Calculated properties

amorphous SiBCN with 8% H (modelled as Si28B24N54C8H10), reaction B-C + CH3OH → B-OCH3 + H-C of one molecule with one B-C bond, at one 1.65 Å bond picked for a low transition state, with the attacked B bonded to 2 N and 1 C, and the leaving C to 3 B and 1 Si at angles of 103°, 113° and 117° to the bond, with the molecule beside it, before it reacts | r2SCAN+rVV10 (remark: the glass is a bond-switching model) | net atomic charge on the attacked B (Bader) 2.15 e | Bader charge of the leaving carbon -2.59 e | partial charge (Bader) on the molecule's O -1.24 e | AIM charge on the hydrogen atom being transferred 0.65 e